According to r2SCAN+rVV10, a free-standing (001) slab of antipolar orthorhombic (Pbca) Hf0.5Zr0.5O2 with 6 cation layers (uncapped, strained +3% along both in-plane axes, Hf and Zr each occupying every other cation plane, face indexed on a 10.0 × 5.2 × 5.1 Å lattice) (remark: this method missed its lab check; it may have no barrier to the lower form; only metastable) has an interlayer relaxation between cation layers 1 and 2 relative to the bulk (numbered from the surface with the higher vacuum level) of 1.6 %, an interlayer relaxation between cation layers 2 and 3 relative to the bulk (numbered from the surface with the higher vacuum level) of 2.4 %, an interlayer relaxation between cation layers 3 and 4 relative to the bulk (numbered from the surface with the higher vacuum level) of 2.5 %, an interlayer relaxation between cation layers 4 and 5 relative to the bulk (numbered from the surface with the higher vacuum level) of 2.2 % and an interlayer relaxation between cation layers 5 and 6 relative to the bulk (numbered from the surface with the higher vacuum level) of 1.2 %.

According to r2SCAN+rVV10, an unsupported (100) thin film of I41/amd anatase TiO2 with a thickness of 8 metal-atom layers (4 adsorbed NH3 per face in a 2×1 cell (72 Å²)) (remark: not checked against measurements) has an interlayer relaxation between cation layers 1 and 2 relative to the bulk (numbered from the surface, averaged over both faces) of -6.4 %, an interlayer relaxation between cation layers 2 and 3 relative to the bulk (numbered from the surface, averaged over both faces) of 5.5 %, an interlayer relaxation between cation layers 3 and 4 relative to the bulk (numbered from the surface, averaged over both faces) of -3.7 % and an interlayer relaxation between cation layers 4 and 5 relative to the bulk (numbered from the surface, averaged over both faces) of 3.5 %.

At the r2SCAN+rVV10 level, a freestanding HfO2 membrane with (111) faces and 4 cation layers, derived from the polar oIII polymorph (Pca2_1) (polar along c, each face carrying 4 H2O per 45 Å² cell, with 1 H⁺ fewer on the positive face and 1 more on the negative face) (remark: not checked against measurements) shows a percent change in the distance between cation planes 1 and 2 with respect to the bulk (counting from the positively polarized surface) of -0.4 % and a percent change in the distance between cation planes 2 and 3 with respect to the bulk (counting from the positively polarized surface) of -0.1 %.